monoclinic hafnium dioxide in No. 14, pair made of a C substitutional on O and a S substitutional on O, global-minimum configuration found for each charge state
functional: HSE06
remark: not checked against measurements
shift of the defect formation energy on -1.5% hydrostatic volume change, q = -2, Fermi level pinned at the valence band maximum: 247 meV
shift of the defect formation energy on +1.5% hydrostatic volume change, q = -2, Fermi level pinned at the valence band maximum: -224 meV
strain-induced shift in formation energy under -2% in-plane biaxial strain on (001), q = -2, EF = E_VBM: 950 meV
strain-induced shift in formation energy under +2% in-plane biaxial strain on (001), q = -2, EF = E_VBM: -789 meV
formation energy change ΔE_form at the VBM for defect charge -2 (uniaxial stress ∥ [100], -1% strain): 137 meV
formation energy change ΔE_form at the VBM for defect charge -2 (uniaxial stress ∥ [100], +1% strain): -137 meV

α-cristobalite SiO2(101) with a single-silanol density of 4.9 nm⁻², band of the O-H stretch of weakly hydrogen-bonded OH bonded to Si (the higher in wavenumber of 2 such; 2 modes per cell) at the reacting site after the step O-H* + HfCp2Me2 → O-Hf(C5H5)2Me* + CH4, 1.6 nm² surface cell
functional: PBEsol
remark: not checked against measurements; the product may have lower forms
IR intensity per cell with the field normal to the surface: 58 km/mol